Computed values

1. gaseous MgCp(tBu), name: (tert-butyl)(cyclopentadienyl)magnesium: B2GP-PLYP-D3(BJ)//ωB97X-D3(BJ) (remark: not checked against measurements; the ion is at best metastable) AEA 0.00 eV, negative-ion vertical detachment energy 0.47 eV
2. gaseous W(CO)3(thf), name: tricarbonyl(tetrahydrofuran)tungsten: ωB97M-V//ωB97X-D3(BJ) (remark: not checked against measurements) AEA 0.76 eV